Computed values

## Ca2Mg2Au4AlGa (C222)
DFT (r2SCAN) results
longest Al bond length in the first coordination shell: 2.961 Å

## In2Zn2SrBa (Cm)
DFT (PBEsol) results
average volume per atom: 26.9 Å3/atom

## Ga2MnTi (P4/mmm)
hybrid DFT (HSE06) results
calculated band gap: 0.00 eV

## Cu2Pt3 (R-3m), at 8 GPa
DFT (PBEsol) results
remark: without LO-TO splitting
top zone-centre optical mode: 266 cm⁻¹

## TiGeO4 (P2/c), using the SnGeO4 cell parameters
DFT (r2SCAN) results
calculated band gap: 2.49 eV

## In4AlSb3P2 (Cm)
DFT (PBEsol) results
longitudinal wave velocity of the polycrystalline aggregate: 4.111 km/s
shear sound speed (polycrystalline): 2.245 km/s
Debye temperature from elastic constants: 241.4 K

## Ag2SeI4 (I4/m), using the Ag2TeI4 cell parameters
DFT (PBEsol) results
εs: 12.1

## cubic strontium hafnium oxide (Pm-3m), at 10 GPa
DFT (r2SCAN) results
average electronic part of the relative permittivity: 4.079
n_avg (long-wavelength limit, mean over directions): 2.020
double refraction (ne − no): 0.000

## Pd2Fe2ScZr3 (I4mm)
DFT (r2SCAN) results
electronic density of states near the Fermi level (within about 0.4 eV): 0.735 states/eV per atom
electron spin polarization in an energy window around EF: -4.24 %
Γ-point frequency of the computational cell's topmost phonon branch: 245.2 cm⁻¹
largest atomic spin magnetic moment: 1.907 μB
mixing energy relative to Zr2FePd and Sc2FePd in the P4/mmm structure: -14.48 meV/atom

## GaAlMgO4 (Cmc21)
MACE-MPA-0+D3(BJ) (machine-learned potential) results
E_form: -2.71 eV atom⁻¹

## Ti2SiC (P4/mmm)
DFT (PBEsol) results
elastic stiffness coefficient c13: 63.68 GPa
elastic stiffness coefficient c33: 363.3 GPa
elastic stiffness coefficient c44: 48.25 GPa
νH: 0.288
longitudinal wave velocity of the polycrystalline aggregate: 7.950 km/s
shear sound speed (polycrystalline): 4.341 km/s

## Hg2MgSeTe2 (P3m1)
hybrid DFT (HSE06) results
electron effective mass m*: 0.04 m_0

## TiSrBr6 (R-3m)
DFT (r2SCAN) results
electron effective mass m*: 2.90 m_0

## AlTaB (Cmcm)
DFT-LDA results
electronic density of states near the Fermi level (within about 0.4 eV): 0.356 states/eV per atom

## AlNiGe (F-43m), at 4 GPa
PET-OMAD-S (machine-learned potential) results
average volume per atom: 14.0 Å3/atom

## GaAuNi2 (P4/mmm), (001) plane strained biaxially by -2.4%
DFT (PBEsol) results
electronic density of states near the Fermi level (within about 0.2 eV): 0.432 states/eV per atom
average Fermi velocity: 2.026 10⁵ m/s
energy difference ΔE with respect to the unstrained lattice: 9.686 meV/atom
average of the two in-plane principal stresses (tension taken as positive): -5.429 GPa

## Hf2PbCaO6 (Imm2), (100) plane strained biaxially by +1%
DFT (r2SCAN) results
energy difference ΔE with respect to the unstrained lattice: 2.793 meV/atom
average of the two in-plane principal stresses (tension taken as positive): 3.288 GPa

## CdPb5S6 (C2/m)
GW (G0W0 from r²SCAN) results
calculated band gap: 1.28 eV

## SrRb2O2 (P-3m1)
DFT (PBEsol) results
average volume per atom: 25.2 Å3/atom

## Ca2MgN6C6O6 (R-3)
DFT (r2SCAN) results
directional harmonic mean hole mass ⟨1/mh*⟩⁻¹: 2.506 m_0

## Ag3CuSi2Se6 (P1)
DFT (PBEsol) results
directional harmonic mean hole mass ⟨1/mh*⟩⁻¹: 0.653 m_0
G_VRH: 17.70 GPa
Hill Young's modulus EH: 48.37 GPa
Γ-point frequency of the computational cell's topmost phonon branch: 440.4 cm⁻¹
mixing energy relative to Cu2SiSe3 and Ag2SiSe3 in the Cmc21 structure: 4.883 meV/atom
νH: 0.366

## Mn3Ge (Fm-3m)
MACE-MPA-0 (machine-learned potential) results
average volume per atom: 12.0 Å3/atom

## Ta4Mo (R-3m), +2.25% uniaxial strain along [11-20]
DFT (r2SCAN) results
mean transverse normal strain: -0.757 %

## RuHf3N4 (Cmmm), using the Hf3TiN4 cell parameters
DFT (PBEsol) results
electronic density of states near the Fermi level (within about 0.2 eV): 0.608 states/eV per atom